Simulation summary

Q: What does r2SCAN+rVV10 give for Ta2WMo2O14 (Pmn21)?
A: The B0 is 164 GPa.

Q: What does r²SCAN give for an InNi4Ca(100) slab (F-43m, #216) (remark: on (100), with the saddle 0.12 eV below the gas)?
A: The r2SCAN activation energy for NH3 dissociation from the gas phase is 0.00 eV.

Task: estimate the r2SCAN+rVV10 result for LiKSiB3 (R-3m, #166).
Answer: formation enthalpy -0.17 eV/atom

Task: estimate the r²SCAN result for Zn8Ni3Ca (I4_1/amd, #141).
Answer: volume 14.4 Å³/atom

Task: estimate the HSE06 result for CdAg2SiO4 (Pc, #7).
Answer: theoretical electronic band gap 1.78 eV

Task: estimate the r²SCAN result for CdZr2C (P6_3/mmc, #194).
Answer: total magnetic moment per atom 0.00 μ_B/atom

Task: estimate the r²SCAN result for Sn15TcGe32Si16 (P-4, #81).
Answer: B0 69 GPa

Task: estimate the r2SCAN+rVV10 result for ZnAl2SeS3 (Pnma).
Answer: modulus of rigidity (G) 24 GPa and Young's modulus E 62 GPa